Simulation summary

Calculations on Sr3Ga2O6 (I4/mmm) with r²SCAN yield a volume of 14 A^3/atom. With r²SCAN, we obtain for the Ta11PtSi24(110) surface (No. 5) a surface energy per unit area of 1.9 J/m^2. With r²SCAN, we obtain for SrAg2In2 (No. 62) a formation energy per atom of -0.3 eV atom⁻¹. With r²SCAN, we obtain for the (021) surface of Ag5Au2Al (Pbam) a vacuum work function of 4.4 eV. With r²SCAN, we obtain for beta-MnB a net spin moment of 1.0 μB per atom. Experimentally, it has a saturation moment per atom of 0.96 μB (0 K). Calculations on MnIrO4 (No. 65) with r²SCAN yield a weighted surface energy of the Wulff shape of 1.51 J/m^2, a fraction of the Wulff shape covered by the predominant {hkl} family of 38 %, a flatness of the Wulff polyhedron of 1.5, an elongation of the equilibrium crystal shape of 1.09, a sphericity of the Wulff shape of 0.89 and an energy of formation for a particle 5 nanometres in size of -1.316 eV atom⁻¹. Calculations on NaZr4S8 (No. 166) with r²SCAN yield a theoretical bandgap of 0.0 eV. With r²SCAN, we obtain for Nb2BeGe (No. 11) an elongation of the equilibrium crystal shape of 1.03, a flatness of the Wulff polyhedron of 1, a fraction of the Wulff shape covered by the predominant {hkl} family of 23 %, a weighted surface energy of the Wulff shape of 2.45 J/m^2, an energy of formation for a particle 5 nanometres in size of -0.220 eV atom⁻¹ and a sphericity of the Wulff shape of 0.94.